First-principles data

| formula | system | theory | remark | ΔE<sub>pass</sub> vs. N<sub>2</sub> and O<sub>2</sub> molecules, Fermi level at the GaN midgap (exothermic < 0) [eV] |
|---|---|---|---|---|
| an O vacancy with 2 N in place of 2 O beside it near the interface of Al2O3 on GaN(0001) | 0.8 Å into the amorphous Al2O3 from interface 1, the Ga face, (0001), of GaN against Al2O3 | HSE06 hybrid DFT | one site in one model; a lower structure may be missing; the defect moves or rebonds away from this site; includes a wider rearrangement of the stack; not checked against measurements | 6.60 |